Calculated properties

Compound	Symmetry	System	Functional	Result
cubic Sc₂O₃	Ia-3	rhenium substituting for scandium, site 8a, first coordination shell 6 × O, average site–O distance 2.12 Å	HSE06 hybrid DFT	Re–O nearest-neighbour bond length for charge +4 1.87 Å; off-center distance of the Re dopant, charge state +4 0.00 Å; Re–O nearest-neighbour bond length for charge +3 1.92 Å; off-center distance of the Re dopant, charge state +3 0.00 Å; Re–O nearest-neighbour bond length for charge +2 1.95 Å; off-center distance of the Re dopant, charge state +2 0.00 Å
wurtzite BeO	P63mc	Re on Be's site	DD-RSH-CAM	Re–O nearest-neighbour bond length for charge -4 1.95 Å; off-center distance of the Re dopant, charge state -4 0.45 Å; Re–O nearest-neighbour bond length for charge -5 1.99 Å; off-center distance of the Re dopant, charge state -5 0.45 Å